Simulation summary

compound & symmetry & system & method & remark & result \\
\hline
tetragonal platinum monosulfide & - & boron at the platinum position, substitution level 1/16 & r2SCAN & - & net spin magnetisation per cell 1 Bohr magnetons; maximum atom-resolved spin moment 0.381 Bohr magnetons \\
BaHOBr & #62 & tellurium at the bromine position, substitution level 1/8 & r2SCAN & - & net spin magnetisation per cell 1 Bohr magnetons; maximum atom-resolved spin moment 0.574 Bohr magnetons \\
ilmenite-type zinc metagermanate & - & niobium at the germanium position, 7.14% Nb doping & PBEsol & doubtful & net spin magnetisation per cell 0.481 Bohr magnetons; maximum atom-resolved spin moment 0.214 Bohr magnetons \\
LiBa2CuP2 & P-6m2 & Cd substituting for Li, 1 in 4 & PBEsol & doubtful & net spin magnetisation per cell 0.107 Bohr magnetons; maximum atom-resolved spin moment 0.004 Bohr magnetons \\
FrLiWO$_{4}$ & #82 & neutral native oxygen interstitial, 28-atom host supercell & r2SCAN & - & net spin magnetisation per cell 2 Bohr magnetons; maximum atom-resolved spin moment 1.486 Bohr magnetons \\
alpha-arsenic(III) telluride & - & vanadium at the tellurium position (site 1 of 3), 16.7% V doping & rVV10+SOC & doubtful: the moment doesn't fit the electron count, so bands are partly filled on this k-mesh & net spin magnetisation per cell 1.373 Bohr magnetons; maximum atom-resolved spin moment 1.343 Bohr magnetons; magnitude of the largest atomic orbital magnetic moment 0.053 Bohr magnetons \\
CsCl-type ScIr & - & neutral scandium antisite on the iridium site, 32-atom host supercell & LDA & - & net spin magnetisation per cell 0.003 Bohr magnetons; maximum atom-resolved spin moment 0.000 Bohr magnetons \\
Mg$_{2}$Sn$_{3}$ZnO$_{6}$ & #6 & neutral magnesium vacancy (site 1 of 2), 24-atom host supercell & LDA & - & net spin magnetisation per cell 0.003 Bohr magnetons; maximum atom-resolved spin moment 0.000 Bohr magnetons \\
cuprous aluminum chloride (CuAlCl$_{4}$) & #82 & zinc at the copper position, 20% Zn doping & PBEsol+D3 & - & net spin magnetisation per cell 1 Bohr magnetons; maximum atom-resolved spin moment 0.404 Bohr magnetons \\
K2LiGaAs2 & Cmce & Pb substituting for Ga, 1 in 4 & r2SCAN & doubtful: the moment doesn't fit the electron count, so bands are partly filled on this k-mesh & net spin magnetisation per cell 0.885 Bohr magnetons; maximum atom-resolved spin moment 0.103 Bohr magnetons \\
double perovskite Ba2MgUO6 & - & N(O), 1 in every 18 substituted & PBEsol & - & net spin magnetisation per cell 1 Bohr magnetons; maximum atom-resolved spin moment 0.300 Bohr magnetons \\
orthorhombic magnesium silicon nitride & #33 & manganese at the silicon position, substitution level 1/8 & PBEsol & - & net spin magnetisation per cell 3 Bohr magnetons; maximum atom-resolved spin moment 2.304 Bohr magnetons \\
Cd$_{2}$Zn$_{2}$SeTe$_{3}$ & #156 & bismuth at the tellurium position (site 2 of 3), substitution level 1/12 & HSEsol & doubtful & net spin magnetisation per cell 0.000 Bohr magnetons; maximum atom-resolved spin moment 0.000 Bohr magnetons \\
La$_{3}$NbO$_{7}$ & #20 & strontium at the lanthanum position (6-fold site), 16.7% Sr doping & PBEsol & - & net spin magnetisation per cell 1 Bohr magnetons; maximum atom-resolved spin moment 0.174 Bohr magnetons \\
Sr$_{2}$Cu$_{2}$HfSe$_{5}$ & #12 & cobalt at the copper position, 16.7% Co doping & vdW-DF-cx & - & net spin magnetisation per cell 2 Bohr magnetons; maximum atom-resolved spin moment 1.820 Bohr magnetons \\
SrZrPdTe3 & P21/m & Fe substituting for Pd, 1 in 4 & PBEsol & doubtful: the moment doesn't fit the electron count, so bands are partly filled on this k-mesh & net spin magnetisation per cell 2.217 Bohr magnetons; maximum atom-resolved spin moment 2.468 Bohr magnetons \\